V_Si near the interface of SiO₂ on the 4H polytype of SiC, (11̄00) face, 5.6 Å into the 4H-SiC from interface 2, at a site bonded to 4 C; TASK (remark: one site in one model; one charge is only metastable; the same calculation in HSE06 missed its lab check); defect level (-3/-4) above EV of 4H-SiC: 3.02 eV
ZrO₂ in the tetragonal P42/nmc structure with Ba replacing 6.25% of the cations, charge-balanced by vacancies on 3.12% of the O sites, clamped to the polar phase's (111) plane at +2% biaxial strain, in its own lowest orientation, one quasi-random Zr30Ba2O62 cell; PBEsol (remark: the same calculation in r2SCAN+rVV10 missed its lab check; the polar phase is strongly distorted; the tetragonal cell is distorted, and is tetragonal only on average); ΔE vs. polar Pca21 film: -12.6 meV per formula unit
reaction Ir(cod)(Cp)* → Ir(cyclo[CCH2CH2CHCHCH2CH2CH])(Cp)* + H* on Ir(211) precovered with 1.6 (Cp) per nm², 1.82 nm² cell, cod: 1,5-cyclooctadiene; optB88-vdW//rev-vdW-DF2 (remark: the same calculation in rev-vdW-DF2 missed its lab check on clean surfaces' barriers; the barrier may be far too high, as the path may not begin at the reactant's lowest pose; any barrier to entering the layer is left out); energy of the activated complex relative to the reactant in the gas phase: -2.20 eV
surface reaction Si₂Cl₆* → SiCl₂SiCl₃* + Cl* on silicon-terminated NiSi₂(111) precovered with 5.2 CH₂CHCH₂/nm², 1.15 nm² cell; harmonic transition-state theory on RPBE//rev-vdW-DF2 (remark: the surface itself rearranges; the layer has a lower arrangement that the search missed; the search may have missed a lower arrangement of the layer; the barrier may be too low, as DFT didn't follow the whole path; may be too fast, as any rise to the separated fragments isn't counted; the reactant is unbound in this method, so this means little); log10 k_fwd (s⁻¹) at 200 °C: -21.5; log10 k_fwd (s⁻¹) at 300 °C: -15.5; log10 k_fwd (s⁻¹) at 400 °C: -11.2
amorphous Ga₂O₃, O atom (bonded to 3 Ga; 3.23 Å from the defect) at an O vacancy (charge +2; the missing O was bonded to 3 Ga; nearest metals Ga at 1.9 Å, Ga at 1.9 Å, Ga at 2.0 Å, Ga at 3.1 Å and Ga at 3.2 Å); LAK on r2SCAN geometries (remark: such values missed their lab check; a learned potential made the glass); nuclear quadrupole coupling constant C_Q of ¹⁷O: 5.33 MHz
4H-SiC [P63mc], Cd on Si's site, 4H polytype, charge 0, spin 1, on the hexagonal site of Si, about Cs symmetry, nucleus: Si with 4 C at 1.86 to 1.89 Å, 1.86 Å from the atom with the most spin; HSE06 (remark: the isotropic part lacks core polarization); ²⁹Si A-tensor principal component of least magnitude: 9.71 MHz; median-magnitude eigenvalue of A(²⁹Si): 11.1 MHz; ²⁹Si principal hyperfine coupling constant of largest magnitude: 11.7 MHz
the reaction CH3OH* → CH3* + OH* on Rh(211) precovered with 1.7 (EtCp) per nm², 1.78 nm² cell; r2SCAN+rVV10//rev-vdW-DF2 (remark: the same calculation in rev-vdW-DF2 missed its lab check on clean surfaces' barriers; a lower path, on which other bonds change too, may exist; the slab's lower magnetic state isn't used; the clean surface's cell may differ in width); ΔETS relative to the clean surface (gas-phase reference for both): 0.26 eV
gas-phase protolysis Ni(tmeda)Cl2 + H2O2 → Ni(tmeda)(OOH)Cl + HCl, tmeda: tetramethylethylenediamine; collision-limit rate theory on PBE0-D3(BJ)//ωB97X-D3(BJ) (remark: the same calculation in ωB97M-V missed its lab check on rates; no saddle was found, and the real rate may be far lower); log10 k∞ at 100 °C (upper limit, k∞ in cm³ molecule⁻¹ s⁻¹): -21.4; log10 k∞ at 200 °C (upper limit, k∞ in cm³ molecule⁻¹ s⁻¹): -19.0; log10 k∞ at 300 °C (upper limit, k∞ in cm³ molecule⁻¹ s⁻¹): -17.5; log10 k∞ at 400 °C (upper limit, k∞ in cm³ molecule⁻¹ s⁻¹): -16.3
a parallel bilayer of GaSe-type AlS on PtS2 in AbC CaaC stacking, sites lettered from the bottom, anions in capitals, strained to a common lattice; r2SCAN+rVV10 (remark: not checked against measurements); energy relative to AbC AbbA stacking: 66.75 meV per unit cell; interlayer gap Δz between the interfacial atomic planes: 3.785 Å; potential step (top vacuum minus bottom vacuum): 63.4 mV
amorphous indium-zinc oxide (1:2 In:Zn), O atom (bonded to 1 In and 4 Zn; 3.18 Å from the defect) at an O vacancy (charge +2; the missing O was bonded to 2 In and 2 Zn; nearest metals In at 2.2 Å, Zn at 2.2 Å, In at 2.3 Å, Zn at 2.8 Å and Zn at 3.4 Å); LAK on r2SCAN geometries (remark: such values missed their lab check; a learned potential made the glass); nuclear quadrupole coupling constant C_Q of ¹⁷O: -1.69 MHz
adsorption of ZrCl₄ on InP(100)-(2×2) with P–P dimers, each bonded to one H, coverage 0.72 per nm², intact; r2SCAN+rVV10; min. d(Zr–P), adsorbate Zr to surface P: 2.68 Å; maximum adsorption-induced Zr–Cl bond length change: 0.149 Å
AlH3(N(CH3)3) adsorbed on Al-terminated θ-CuAl2(001) precovered with 6.2 I per nm², 1.46 nm² cell; r2SCAN+rVV10//rev-vdW-DF2 (remark: the same calculation in rev-vdW-DF2 missed its lab check on clean surfaces; the layer rearranges into a higher form than its reference, and a lower one may exist); E_ads (negative if bound): -1.27 eV; E_ads − E_ads(clean surface), positive if weaker: 0.73 eV